First-principles data

We ran HSE06-D3(BJ)//r2SCAN+rVV10 on the reaction O-Ta(NMe2)2(OH)2* + H2O → O-Ta(NMe2)(OH)3* + HNMe2 (co-reactant's ligand exchange; following O-H* + Ta(NMe2)5 → O-Ta(NMe2)4* + HNMe2 and then O-Ta(NMe2)4* + H2O → O-Ta(NMe2)3(OH)* + HNMe2 and then O-Ta(NMe2)3(OH)* + H2O → O-Ta(NMe2)2(OH)2* + HNMe2; the grafted Ta is bonded to one O and one OH of the surface) on OH-terminated α-cristobalite SiO2(101) with 4.9 OH nm⁻² as single silanols (1.63 nm² supercell) and found that its calculated thin-slab E_g including surface states prior to reaction is 4.58 eV, its E_HOMO (slab, vs. vacuum, before reaction) is -6.19 eV, its vacuum-referenced LUMO level of the slab prior to the reaction is -1.60 eV, its calculated thin-slab E_g at the TS including surface states is 4.21 eV, its calculated post-reaction bandgap of the thin slab with surface states included and any volatile product desorbed is 4.55 eV and its energy of the slab's highest occupied state with respect to vacuum after reaction and desorption of any gaseous byproduct is -6.45 eV.
When the etch step (*GeH)(*Si)2Si(OH) + HF(g) + H2O(g) → (*GeH)(*Si)SiF(OH) + *SiH + H2O(g) (HF breaking the Si-Si back bond, with H2O as the proton's relay) on Si0.5Ge0.5(100), with OH on each dimer's Si and H on its Ge, on alternate sides of the row (at the Si that starts bonded to O at 1.66, Si at 2.35, Si at 2.36 and Ge at 2.47 Å, whose 2.35 Å bond breaks, 1.22 nm² cell) is calculated with HSE06-D3(BJ)//r2SCAN+rVV10 (remark: its k-points omit Γ, so the gap may be too wide; one random arrangement of the alloy), the calculated E_g of the thin slab before reaction, surface states included is 1.89 eV, the HOMO level of the slab before the etch step (E_vac = 0) is -4.99 eV and the E_LUMO − E_vac of the slab before reaction is -3.10 eV.